At the r2SCAN level, a dilute Zn solute in Y8Si11 (Imm2) (remark: it replaces Si; with a chemical potential of -0.2 eV for the replaced atom) shows a solution energy relative to the elemental solute of -0.41 eV.
According to r2SCAN, a dilute Al solute in Zr3RuO (Cmcm) (remark: it replaces Ru; with a chemical potential of -1.31 eV for the replaced atom) has a solution energy relative to the elemental solute of -0.77 eV.
At the r2SCAN level, a single molybdenum impurity atom in awaruite (FeNi3) (remark: it replaces Fe; with a chemical potential of -0.51 eV for the replaced atom) shows a solution energy relative to the elemental solute of 0.46 eV.
According to r2SCAN, a dilute Al solute in ScB12 (Fm-3m) (remark: it replaces Sc; with a chemical potential of -2.95 eV for the replaced atom) has a solution energy relative to the elemental solute of 1.90 eV.
According to r2SCAN, a single magnesium impurity atom in layered perovskite distrontium ruthenate (I4/mmm, no. 139) (remark: it replaces Ru; with a chemical potential of -0.86 eV for the replaced atom) has a solution energy relative to the elemental solute of -4.89 eV.
At the r2SCAN level, a single tin impurity atom in Mo9Se11 (P63/m, no. 176) (remark: it replaces Se; with a chemical potential of -1.12 eV for the replaced atom) shows a solution energy relative to the elemental solute of 0.57 eV.
At the r2SCAN level, a dilute Cu solute in Al3TiN4 (Pm-3m) (remark: it replaces Al; with a chemical potential of -2.23 eV for the replaced atom) shows a solution energy relative to the elemental solute of -0.42 eV.
At the r2SCAN+rVV10 level, a single magnesium impurity atom in Sb3Tb4 (I-43d, no. 220) (remark: it replaces Sb; with a chemical potential of -2.51 eV for the replaced atom) shows a solution energy relative to the elemental solute of 0.82 eV.
At the r2SCAN level, a single zinc impurity atom in B20 cobalt monosilicide (remark: it replaces Si; with a chemical potential of -0.96 eV for the replaced atom) shows a solution energy relative to the elemental solute of 0.28 eV.
According to r2SCAN, a dilute Co solute in rock-salt TaC (Fm-3m) (remark: it replaces Ta; with a chemical potential of -1.38 eV for the replaced atom) has a solution energy relative to the elemental solute of 1.62 eV.
At the r2SCAN level, a single tin impurity atom in Al9Co2 (P21/c, no. 14) (remark: it replaces Al; with a chemical potential of -0.06 eV for the replaced atom) shows a solution energy relative to the elemental solute of 0.74 eV.
At the r2SCAN+rVV10 level, a dilute F-on-O substitution (FO) in romarchite (tin monoxide) (remark: with a chemical potential of -2.93 eV for the replaced atom) shows a solution energy relative to the elemental solute of -2.92 eV.
According to r2SCAN, a single titanium impurity atom in η-AuSn4 (Ccce, no. 68) (remark: it replaces Sn; with a chemical potential of 0.0 eV for the replaced atom) has a solution energy relative to the elemental solute of -0.07 eV.
According to r2SCAN, a dilute Mo solute in MnAuSb (F-43m) (remark: it replaces Au; with a chemical potential of -0.23 eV for the replaced atom) has a solution energy relative to the elemental solute of 1.22 eV.
At the r2SCAN level, a dilute Ag solute in tetragonal Mo5Si3 (I4/mcm) (remark: it replaces Mo; with a chemical potential of -0.31 eV for the replaced atom) shows a solution energy relative to the elemental solute of 1.92 eV.
According to r2SCAN, a dilute Co solute in Ba2Nb5O9 (P4/mmm) (remark: it replaces Nb; with a chemical potential of -0.64 eV for the replaced atom) has a solution energy relative to the elemental solute of 1.41 eV.
According to r2SCAN, a single aluminum impurity atom in Ir3Se8 (R-3, no. 148) (remark: it replaces Ir; with a chemical potential of -1.3 eV for the replaced atom) has a solution energy relative to the elemental solute of -1.93 eV.
According to r2SCAN, a dilute Sn solute in Ti3Se4 (C2/m) (remark: it replaces Se; with a chemical potential of -1.81 eV for the replaced atom) has a solution energy relative to the elemental solute of 1.08 eV.
According to r2SCAN, a dilute Ca-on-Zr substitution (CaZr) in BN3Zr4 (Pm-3m, no. 221) (remark: with a chemical potential of -0.35 eV for the replaced atom) has a solution energy relative to the elemental solute of 0.30 eV.
At the r2SCAN level, a single silicon impurity atom in HfNi4P2 (P42/mnm, no. 136) (remark: it replaces P; with a chemical potential of -1.81 eV for the replaced atom) shows a solution energy relative to the elemental solute of -1.28 eV.
At the r2SCAN level, a dilute Si solute in Ni2P (P-62m) (remark: it replaces P; with a chemical potential of -0.6 eV for the replaced atom) shows a solution energy relative to the elemental solute of -0.81 eV.
According to r2SCAN, a dilute Sn solute in MoP (P-6m2) (remark: it replaces P; with a chemical potential of -1.42 eV for the replaced atom) has a solution energy relative to the elemental solute of 1.84 eV.
At the r2SCAN level, a dilute Rh solute in Co2AlSi2 (P-3m1) (remark: it replaces Co; with a chemical potential of -0.8 eV for the replaced atom) shows a solution energy relative to the elemental solute of -1.21 eV.
According to r2SCAN, a single bismuth impurity atom in dimolybdenum carbide (Pbcn, no. 60) (remark: it replaces Mo; with a chemical potential of -0.08 eV for the replaced atom) has a solution energy relative to the elemental solute of 5.33 eV.